Computed values

With r2SCAN+rVV10 with independent particles and HSE06's gap, where absorption reaches 1 per μm, we obtain for ScHCl₂ [P6₃/mmc, no. 194] (gap: HSE06, wavelength: 589, thickness: 500) (remark: by direct transitions alone, 0.03 eV above the indirect gap) an optical absorption edge taken at α = 1 μm⁻¹ of 4.19 eV. Calculations on KLi3S2 [P4/nmm] (gap: HSE06, wavelength: 589, thickness: 500) with r2SCAN+rVV10 with independent particles and HSE06's gap, where absorption reaches 1 per μm (remark: by direct transitions alone, 0.20 eV above the indirect gap) yield an optical absorption edge taken at α = 1 μm⁻¹ of 4.70 eV. Calculations on vacancy-ordered double perovskite Rb2PtBr6 [Fm-3m] (gap: HSE06, wavelength: 589, thickness: 500) with r2SCAN+rVV10 with independent particles and HSE06's gap, where absorption reaches 1 per μm (remark: 0.65 eV above the gap) yield an optical absorption edge taken at α = 1 μm⁻¹ of 2.73 eV. With PBE with independent particles and HSE06's gap, where absorption reaches 1 per μm, we obtain for B-type Dy₂O₃ (gap: HSE06, wavelength: 589, thickness: 500) (remark: by direct transitions alone, 0.24 eV above the indirect gap) an optical absorption edge taken at α = 1 μm⁻¹ of 5.89 eV. Calculations on Ba₂LaInSe₅ (barium lanthanum indium selenide) [Cmc2₁, no. 36] (gap: HSE06, wavelength: 589, thickness: 500) with r2SCAN with independent particles and HSE06's gap, where absorption reaches 1 per μm yield an optical absorption edge taken at α = 1 μm⁻¹ of 2.08 eV. With r2SCAN with independent particles and HSE06's gap, where absorption reaches 1 per μm, we obtain for Rb₂KMoF₆ (rubidium potassium molybdenum fluoride) [Fm3̄m, no. 225] (gap: HSE06, wavelength: 589, thickness: 500) (remark: by direct transitions alone, 3.35 eV above the indirect gap) an optical absorption edge taken at α = 1 μm⁻¹ of 7.11 eV. Calculations on vacancy-ordered double perovskite Cs₂SnI₆ (gap: HSE06, wavelength: 589, thickness: 500) with r2SCAN+rVV10 with independent particles and HSE06's gap, where absorption reaches 1 per μm yield an optical absorption edge taken at α = 1 μm⁻¹ of 1.26 eV. Calculations on Ba₃(AsO₄)₂ [R3̄m, no. 166] (gap: HSE06, wavelength: 589, thickness: 500) with r2SCAN with independent particles and HSE06's gap, where absorption reaches 1 per μm (remark: by direct transitions alone, 0.33 eV above the indirect gap) yield an optical absorption edge taken at α = 1 μm⁻¹ of 6.61 eV. With r2SCAN with independent particles and HSE06's gap, where absorption reaches 1 per μm, we obtain for BeCO₃ [P3₁21, no. 152] (gap: HSE06, wavelength: 589, thickness: 500) (remark: by direct transitions alone, 0.22 eV above the indirect gap) an optical absorption edge taken at α = 1 μm⁻¹ of 8.27 eV. With r2SCAN+U with independent particles and HSE06's gap, where absorption reaches 1 per μm, we obtain for K6Mn7Sb3O18 [P-1] (gap: HSE06, wavelength: 589, thickness: 500) an optical absorption edge taken at α = 1 μm⁻¹ of 2.04 eV. Calculations on BaAlF5 [P212121] (gap: HSE06, wavelength: 589, thickness: 500) with r2SCAN with independent particles and HSE06's gap, where absorption reaches 1 per μm yield an optical absorption edge taken at α = 1 μm⁻¹ of 10.17 eV. With r2SCAN+U with independent particles and HSE06's gap, where absorption reaches 1 per μm, we obtain for Li₆Mn₃Sn₅O₁₆ (lithium manganese tin oxide) [Pc, no. 7] (gap: HSE06, wavelength: 589, thickness: 500) (remark: 1.15 eV above the gap) an optical absorption edge taken at α = 1 μm⁻¹ of 2.99 eV. Calculations on LiH₆AsO₆ [P3, no. 143] (gap: HSE06, wavelength: 589, thickness: 500) with r2SCAN+rVV10 with independent particles and HSE06's gap, where absorption reaches 1 per μm (remark: by direct transitions alone, 0.47 eV above the indirect gap) yield an optical absorption edge taken at α = 1 μm⁻¹ of 6.56 eV. With r2SCAN with independent particles and HSE06's gap, where absorption reaches 1 per μm, we obtain for BeGaAsTe [P1, no. 1] (gap: HSE06, wavelength: 589, thickness: 500) (remark: by direct transitions alone, 0.34 eV above the indirect gap) an optical absorption edge taken at α = 1 μm⁻¹ of 2.48 eV. Calculations on Bi₂Si₂O₇ [P1̄, no. 2] (gap: HSE06, wavelength: 589, thickness: 500) with r2SCAN with independent particles and HSE06's gap, where absorption reaches 1 per μm (remark: by direct transitions alone, 0.25 eV above the indirect gap) yield an optical absorption edge taken at α = 1 μm⁻¹ of 5.11 eV. Calculations on alpha-BiI (gap: HSE06, wavelength: 589, thickness: 500) with r2SCAN+D4 with independent particles and HSE06's gap, where absorption reaches 1 per μm yield an optical absorption edge taken at α = 1 μm⁻¹ of 1.33 eV. Calculations on anti-K2NiF4-type Ca₄As₂O (gap: HSE06, wavelength: 589, thickness: 500) with r2SCAN with independent particles and HSE06's gap, where absorption reaches 1 per μm (remark: by direct transitions alone, 0.26 eV above the indirect gap) yield an optical absorption edge taken at α = 1 μm⁻¹ of 2.21 eV. Calculations on ErS2 [P21/c] (gap: HSE06, wavelength: 589, thickness: 500) with PBE with independent particles and HSE06's gap, where absorption reaches 1 per μm (remark: by direct transitions alone, 1.57 eV above the indirect gap) yield an optical absorption edge taken at α = 1 μm⁻¹ of 2.59 eV. With r2SCAN+rVV10 with independent particles and HSE06's gap, where absorption reaches 1 per μm, we obtain for Th3Pt3Sb4 [I-43d] (gap: HSE06, wavelength: 589, thickness: 500) (remark: by direct transitions alone, 0.24 eV above the indirect gap) an optical absorption edge taken at α = 1 μm⁻¹ of 1.58 eV. Calculations on Pd3BrCl5 [P-1] (gap: HSE06, wavelength: 2000, thickness: 500) with r2SCAN+rVV10 with independent particles and HSE06's gap, where absorption reaches 1 per μm (remark: by direct transitions alone, 0.51 eV above the indirect gap) yield an optical absorption edge taken at α = 1 μm⁻¹ of 2.66 eV. Calculations on AsN3S20Cl4 [P1] (gap: HSE06, wavelength: 589, thickness: 500) with r2SCAN+D4 with independent particles and HSE06's gap, where absorption reaches 1 per μm yield an optical absorption edge taken at α = 1 μm⁻¹ of 2.91 eV. Calculations on CsNaSnSe₃ (cesium sodium tin selenide) [Cmcm, no. 63] (gap: HSE06, wavelength: 589, thickness: 500) with r2SCAN+rVV10 with independent particles and HSE06's gap, where absorption reaches 1 per μm (remark: by direct transitions alone, 0.21 eV above the indirect gap) yield an optical absorption edge taken at α = 1 μm⁻¹ of 1.61 eV. Calculations on PdCl3 [C2/c] (gap: HSE06, wavelength: 589, thickness: 500) with r2SCAN+rVV10 with independent particles and HSE06's gap, where absorption reaches 1 per μm (remark: by direct transitions alone, 0.19 eV above the indirect gap) yield an optical absorption edge taken at α = 1 μm⁻¹ of 1.47 eV. With r2SCAN+rVV10 with independent particles and HSE06's gap, where absorption reaches 1 per μm, we obtain for ZrIBr [P21/m] (gap: HSE06, wavelength: 589, thickness: 500) (remark: by direct transitions alone, 0.15 eV above the indirect gap) an optical absorption edge taken at α = 1 μm⁻¹ of 0.81 eV.